Computed values

tetragonal AgTlI2 (I4/mcm, #140), neutral I self-interstitial, 32-atom cell by GGA-PBEsol -> total spin moment per cell 1 μ_B, maximum atom-resolved spin moment 0.261 μ_B
AlB2-type CrB2 (P6/mmm), Ti substituting for Cr, 1 in 8 by r²SCAN -> DOS near EF (about ±0.4 eV) 0.335 states/eV per atom, DOS spin polarization near EF 56.20 %, total spin moment per cell 13.88 μ_B, maximum atom-resolved spin moment 2.145 μ_B